InAlB2Sb2P2 (No. 25) was studied in HSE06 (remark: doubtful: the cell and its end members may not have kept one structure), where its InAlB2P4–InAlB2Sb4 mixing energy (Pmm2 endmembers as reference) equals 66.60 meV/atom.